First-principles data

crystal; system; theory; remark; lower limit of log10 r_uptake(W(110)) − log10 r_uptake(Si3N4) at 150 °C; lower limit of log10 r_uptake(W(110)) − log10 r_uptake(Si3N4) at 250 °C; lower limit of log10 r_uptake(W(110)) − log10 r_uptake(Si3N4) at 350 °C; upper bound of log_10(r_W(110)/r_Si3N4), r = uptake rate, at 150 °C; upper bound of log_10(r_W(110)/r_Si3N4), r = uptake rate, at 250 °C; upper bound of log_10(r_W(110)/r_Si3N4), r = uptake rate, at 350 °C
W(110) (bare) against a-Si3N4 terminated by NH2 at 4.3 per nm² and NH at 4.3 per nm²; "initial uptake of HfCl4 after the inhibitor trimethylamine (100 Pa; a full layer wherever it stays), 10 Pa precursor partial pressure"; transition-state theory on rev-vdW-DF2//r2SCAN+rVV10 (no better than guessing on published processes); "this method missed its lab check on sticking probabilities; first steps on ideal surfaces, not a film's selectivity; one patch of a glass that a learned potential made; the limits are for a further step that takes 1 s or no time; the slab has a lower form; this approach missed its lab check on selectivity; uptake on Si3N4 may be too high; uptake on W(110) is rough"; -9.7; -11.3; -12.3; -5.0; -4.9; -4.8